{"compound": "gallium nitride", "system": "V_N–V_Ga pair, charge -1, spin 1/2, about C1 symmetry, nucleus: N with 4 Ga at 1.94 to 1.96 Å, 2.97 Å from the atom with the most spin", "method": "r2SCAN on HSE06 geometries", "¹⁴N nuclear quadrupole coupling constant [MHz]": 0.06, "Voronoi spin population of the atom [electrons]": 0.038}
{"compound": "β-Si3N4", "space_group": "P63/m", "system": "Zn on Si's site, charge 0, spin 1, about Cs symmetry, nucleus: N with 3 Si at 1.73 to 1.76 Å, 2.84 Å from the atom with the most spin, mean of 2 alike", "method": "r2SCAN on HSE06 geometries", "¹⁴N nuclear quadrupole coupling constant [MHz]": -1.53, "Voronoi spin population of the atom [electrons]": 0.083}
{"compound": "sinoite (disilicon dinitride oxide)", "system": "V_O–Al_Si pair, charge 0, spin 1/2, about C1 symmetry, nucleus: N with 3 Si at 1.71 to 1.74 Å, 1.71 Å from the atom with the most spin, the 2nd highest in isotropic coupling's size of 3 such", "method": "r2SCAN on HSE06 geometries", "remark": "this charge is never the stable one", "¹⁴N nuclear quadrupole coupling constant [MHz]": -1.89, "Voronoi spin population of the atom [electrons]": 0.076}
{"compound": "α-quartz silica", "system": "N_i center, charge 0, spin 1/2, about C1 symmetry, nucleus: N with 1 O at 1.31 Å and 2 Si at 1.74 Å, part of the defect, 1.31 Å from the atom with the most spin", "method": "r2SCAN on HSE06 geometries", "¹⁴N nuclear quadrupole coupling constant [MHz]": 3.92, "Voronoi spin population of the atom [electrons]": 0.368}
{"compound": "aluminum nitride", "system": "Si_N center, charge +1, spin 1, about Cs symmetry, nucleus: N with 4 Al at 1.86 to 1.89 Å, 3.05 Å from the atom with the most spin", "method": "r2SCAN on HSE06 geometries", "remark": "the sign means little, as η is near 1", "¹⁴N nuclear quadrupole coupling constant [MHz]": 0.43}
{"compound": "monoclinic hafnium oxide", "space_group": "No. 14", "system": "N_O–Mg_Hf pair, charge +2, spin 1/2, on the O site with 3 Hf at a mean 2.08 Å, about C1 symmetry, nucleus: N with 2 O at 1.31 to 1.36 Å, 1 Mg at 2.03 Å and 1 Hf at 2.61 Å, part of the defect and with the most spin", "method": "r2SCAN on HSE06 geometries", "¹⁴N nuclear quadrupole coupling constant [MHz]": 4.88, "Voronoi spin population of the atom [electrons]": 0.546}